| crystal | symmetry | case | theory | remark | isotropic part of the ¹¹⁵In hyperfine interaction [MHz] | axial hyperfine parameter b for indium-115 (with A∥ = a + 2b) [MHz] |
|---|---|---|---|---|---|---|
| bixbyite In2O3 | Ia-3 | Hf on In's site next to Mg on In's site, charge +1, spin 1/2, on the In site with 6 O at a mean 2.18 Å and the In site with 6 O at a mean 2.19 Å, about C1 symmetry, nucleus: In with 5 O at 2.09 to 2.19 Å, 2.58 Å from the atom with the most spin | r²SCAN on HSE06 geometries | the isotropic part lacks core polarization | -200 | 1.55 |